* SrClBr (#166): r²SCAN+D3(BJ)-ATM relative permittivity ε_r (electronic contribution, averaged over directions) 2.931, directionally averaged long-wavelength refractive index 1.712, signed birefringence (n_ε − n_ω) 0.000
* SiC (P3m1), -3% uniaxial strain along [11-20]: Vashishta (force field) wavenumber of the lowest-lying optical phonon at the Brillouin zone centre (negative if imaginary) 148.7 cm⁻¹
* beryllium lead sulfide BePb4S5 (#166): DFT-PBEsol V/N 22.7 Å³/atom
* MgZn5Te6 (P3m1), +1.6% biaxial strain in the (10-10) plane, other dimensions held: GLLB-SC calculated lowest direct band-gap energy E_dir 1.814 eV
* Mg2Cd2ZnTe5 (R3m): PET-OMat-S+D3(BJ) (machine-learned potential) ΔE_f -0.53 eV/atom
* RhPt4Au4 intermetallic (#139): DFT-HSE06 calculated E_gap 0.00 eV
* HfTi4Mn intermetallic (#12): DFT-PBEsol density of electronic states g(E) within roughly 0.2 eV on either side of the Fermi level 0.850 states/eV per atom, modulus of rigidity (Hill average) 61.92 GPa, isotropic Young's modulus in the Voigt–Reuss–Hill (VRH) scheme 160.8 GPa, ν_VRH 0.298, polycrystalline P-wave velocity 5.429 km s⁻¹, aggregate shear-wave velocity V_S 2.912 km s⁻¹
* thallium magnesium gallium chloride TlMgGaCl6 (#149): DFT-r2SCAN V/N 27.7 Å³/atom
* Nb2Mo3 intermetallic (#166), under 6 GPa: DFT-r2SCAN (V − V_0)/V_0 -2.461 %
* MgHg2Se2Te (#44): DFT (LDA) V/N 29.4 Å³/atom
* HfMo3N4 (Pm-3m): DFT-PBEsol wavenumber of the lowest-lying optical phonon at the Brillouin zone centre (negative if imaginary) -327.9 cm⁻¹
* CGe2Si2 (#160): r²SCAN-L density of electronic states g(E) within roughly 0.2 eV on either side of the Fermi level 0.117 states/eV per atom
* RbCdIrBr4Cl2 (#5): DFT-PBEsol ε(0) 6.3
* LaB2C2 (I4/mcm): DFT-PBEsol ΔE_f -0.47 eV/atom
* Nb3MoRu2 intermetallic (#123): HSE12s modulus of rigidity (Hill average) 116.2 GPa, isotropic Young's modulus in the Voigt–Reuss–Hill (VRH) scheme 302.9 GPa, c11 471.8 GPa, c12 160.3 GPa, c13 148.1 GPa, c33 458.2 GPa
* InGa3Sb3As (#6): PBEsol+D3(BJ) (remark: doubtful: it includes the strain energy of another functional's geometry) ΔE_f -0.07 eV/atom